Calculated properties

Compound	Symmetry	System	Method	Remark	Result	measured
TiO2	P4_2/nmc, tetragonal	-	PBE	doubtful	hole mass (harmonic mean over directions) 1.175 m_e	TiO2 (anatase, I41/amd): hole mass 0.8 m_e (298 K)
In2NP(11-20) surface	P3m1, trigonal	3.8 Å slab	PBEsol	-	surface energy 0.47 J/m²	-
ordered PbS0.5Se0.5(11-20) surface	R-3m, rhombohedral	8.6 Å slab	RPBE	-	ionization energy 4.65 eV	-
TiSn2Se6	C2/m, monoclinic	nanosheet, 1-layer slab	r2SCAN	-	ionization energy 5.81 eV	-
dhcp Al(0001) surface	-	11.8 Å slab	PBE	-	surface energy 0.84 J/m²	Al (Fm-3m): mean surface energy 1.14 J/m² (in ultra high vacuum or helium)
PbSnTe2(110) surface	P4/mmm, tetragonal	9.7 Å slab	PBE	-	mean distance to the nearest neighbour 3.175 Å; distance between the film's outermost nuclei 6.525 Å; shortest distance between two atoms 3.093 Å	-
InGaAlN3(010) surface	Cm, monoclinic	9.7 Å slab	PBE+D3(BJ)	-	ionization energy 5.43 eV	-
2H-Si0.5Ge0.5	-	Si_Ge⁰, periodic cell with 36 atoms	HSE06@PBE	-	theoretical widest gap near the Fermi level 0.956 eV; theoretical gap between filled and empty levels 0.956 eV	Si0.5Ge0.5 (alloy, amorphous): optical gap 1.45 eV (film, hydrogenated a-Si,Ge:H, about 50 at.% Ge, glow discharge, Tauc plot)
InSb-I	-	Sb_In⁰, Sb-rich environment, 32 atoms per supercell	PET-OMat-S+D3(BJ) (machine-learned potential)	-	formation energy 1.20 eV	-
ordered Hf0.25Zr0.75O2	Amm2, orthorhombic	V_O⁰ (site 1 of 6), periodic cell with 24 atoms	PBE	-	largest shift of a host atom 0.096 Å	-
Mg2CdZnO4	Amm2	(010) surface, 4.0 Å film	r2SCAN	-	surface energy 3.25 J/m²	-
FeGa	Pm-3m, cubic	-	r2SCAN	-	density of states within about 0.4 eV of the Fermi level 0.980 states/eV per atom; spin polarisation near the Fermi level -71.39 %; largest spin moment on one atom 2.400 μB	-
CdSiCTe(11-20) surface	R3m, rhombohedral	5.8 Å slab	r2SCAN	-	surface energy 0.51 J/m²	-
MgZnAl4S8	I-4m2, tetragonal	Pb_Al, 1-in-8 replacement	PBEsol	-	lattice constant a 7.210 Å; lattice constant c 10.21 Å; mean distance from the doped site to its 6 nearest neighbours 2.709 Å; change in volume per atom 3.724 %	-
CdInAlO4(11-20) surface	R3m, rhombohedral	6.7 Å slab	HSE06	-	theoretical smallest direct gap 2.711 eV	-
WCrN2(110) surface	I4mm, tetragonal	3.9 Å slab	SevenNet-l3i5 (machine-learned potential)	-	surface energy 1.59 J/m²	-